Simulation summary

rock-salt SnS (No. 225); DFT-LDA; isotropic aggregate V_P: 4.599 km/s; S-wave velocity of the polycrystalline material: 2.596 km/s; Debye temperature from elastic wave velocities: 301.1 K; vs experiment: SnS (Pnma): longitudinal speed of sound 3715 m/s (ultrasonic pulse echo), transverse speed of sound 1701 m/s (ultrasonic pulse echo); SnS (orthorhombic layer, Pnma): Debye temperature 300 K (calorimetric, three-dimensional Debye fit over narrow temperature range)